First-principles data

According to r²SCAN+rVV10 shifted to the HSE06 gap, AgVO3·H2O in Pnma has a n∞ of 2.03, a high-frequency dielectric constant of 4.11, a n(589 nm) of 2.11, a static electronic birefringence of 0.147, an optical birefringence at 589 nm of 0.184 and an Abbe number of 15.

According to r²SCAN+U+rVV10 shifted to the HSE06 gap, trigonal KNpVCl6 in P-31c has a n∞ of 1.69, a high-frequency dielectric constant of 2.85, a n(589 nm) of 1.71, a static electronic birefringence of 0.053, an optical birefringence at 589 nm of 0.061 and an Abbe number of 40.

At the r²SCAN+rVV10 shifted to the HSE06 gap level, triclinic C6H8Br2HgN2 in P-1 shows a n∞ of 1.87, a high-frequency dielectric constant of 3.49, a n(589 nm) of 1.92, a static electronic birefringence of 0.312, an optical birefringence at 589 nm of 0.350 and an Abbe number of 21.

At the r²SCAN shifted to the HSE06 gap level, monoclinic K6Ti2O7 in P2_1/c shows a n∞ of 1.67, a high-frequency dielectric constant of 2.80, a n(589 nm) of 1.70, a static electronic birefringence of 0.038, an optical birefringence at 589 nm of 0.040 and an Abbe number of 35.